{"formula": "O vacancy with added H near the amorphous SiO2/amorphous InGaZnO4 interface", "case": "in the amorphous SiO2, 5.6 Å away from interface 2", "xc": "r²SCAN", "remark": "one site in one model; the passivant doesn't stay bonded at the defect; this method missed its lab check", "oxygen-hydrogen bond length, charge state +3 [Å]": 0.999, "harmonic O–H stretching wavenumber in charge state +3 [1/cm]": 3137, "anharmonic O–H stretching frequency, charge state +3 [1/cm]": 2794, "harmonic O–D stretching frequency, charge state +3 [1/cm]": 2284, "anharmonic ν(O-D), q = +3 [1/cm]": 2106}
{"formula": "reaction Cu(hfac)(cod)(g) + 3/2 [AlI3]2(g) + 7/2 H2(g) → CuAl2(s) + Al(hfac)I2(g) + cod(g) + 7 HI(g)", "case": "cod: 1,5-cyclooctadiene, hfac: hexafluoroacetylacetonate", "xc": "ωB97M(2) with measured sublimation enthalpies and rev-vdW-DF2's formation energy of the solid", "remark": "the same calculation in ωB97M-V missed its lab check", "change in enthalpy on reaction, ΔH, at 298 K [eV]": 6.24}